We ran rev-vdW-DF2 on the reaction Ru(C6H6)* + O* → Ru* + cyclo[CH(O)CHCHCHCHCH]* on Ru(10-11) (remark: the saddle is only one stage's, and another may be higher; DFT didn't follow the whole path) and found that its TS Ru···C distance (bond cleavage) is 2.15 angstrom, its d(C–O) at the transition state for the incipient bond is 1.98 angstrom, its imaginary frequency of the transition state (magnitude, rigid slab) is 372 cm⁻¹, its net Bader charge of the adsorbate at the transition state is -0.60 e and its ΔZPE‡ (forward) is 0.04 eV.